First-principles data

YHf2Sn (space group Cmcm)
functional: DFT (r2SCAN)
n(Sn 5p) per atom summed over filled states: 3.3
centroid of the occupied Sn 5p PDOS (E_F = 0): -2.18 eV

tetragonal CaLaBi6 (space group P4/mmm, #123)
functional: r2SCAN+rVV10
real relative permittivity (n² − k²) at 633 nm: -19
imaginary part of the dielectric function at 633 nm: 23

HgPuI3 (space group P-1)
functional: hybrid DFT (HSE06)
calculated energy band gap: 1.6 eV

monoclinic CsCdInAs2 (space group C2/m, #12)
functional: hybrid DFT (HSE06)
calculated energy band gap: 0.9 eV